r2SCAN+D3(BJ) run on monoclinic TaMoS₃Te [P2/m], substitutional Sb impurity at the Mo site, 1 in 4 finished: energy of substitution = 3.86 eV
DFT-r2SCAN run on orthorhombic ordered Sn₀.₁₂₅Ge₀.₆₂₅Si₀.₂₅ [Amm2], substitutional As impurity at the Si site, 1 in 8 (remark: doubtful) finished: energy of substitution = 0.30 eV
r2SCAN+rVV10 run on monoclinic NbVMo₃ [C2/c], substitutional Ti impurity at the Mo site (next to 7 Mo, 6 Nb and 1 V), 1 in 18 (remark: doubtful: it includes the strain energy of another functional's geometry) finished: energy of substitution = 0.09 eV
MACE-MPA-0 (machine-learned potential) run on SrCaAuN [P21/m], Pb substituting for Ca, 1 in 8 finished: energy of substitution = 1.64 eV
PET-MAD-S 1.6 (machine-learned potential) run on tetragonal V₂Se [P4/nmm], substitutional Br impurity at the Se site, 1 in 8 (remark: doubtful: it includes the strain energy of another functional's geometry) finished: energy of substitution = 0.81 eV
SevenNet-l3i5 (machine-learned potential) run on hexagonal Ru₅Pt [P-62m], substitutional Au impurity at the Ru site (next to 3 Pt and 9 Ru), 1 in 30 finished: energy of substitution = 1.28 eV
DFT (LDA) run on NaHgPO4 [Cmcm], As substituting for O (site 2 of 2), 1 in 16 (remark: doubtful: it includes the strain energy of another functional's geometry) finished: energy of substitution = 5.37 eV
r2SCAN+D3(BJ)-ATM run on orthorhombic LaBiAl₂O₆ [Imm2], substitutional Si impurity at the Bi site, 1 in 4 finished: energy of substitution = -0.14 eV
MS-B86bl run on trigonal InGa₂PAs₂ [P3m1], substitutional Se impurity at the P site (site 2 of 2), 1 in 8 (remark: doubtful: it includes the strain energy of another functional's geometry) finished: energy of substitution = 0.14 eV
DFT-r2SCAN run on tetragonal Mg₃TiRh₄ [P4/mmm], substitutional Fe impurity at the Rh site, 1 in 16 finished: energy of substitution = 1.82 eV
SCAN+rVV10 run on NiAs-type MgTe [P63/mmc], Ca substituting for Mg, 1 in 24 (remark: doubtful: it includes the strain energy of another functional's geometry) finished: energy of substitution = -1.54 eV
DFT-HSE06 run on tetragonal Ag₃Al₅ [P4mm], substitutional Pb impurity at the Al site (site 5 of 5), 1 in 20 finished: energy of substitution = 1.28 eV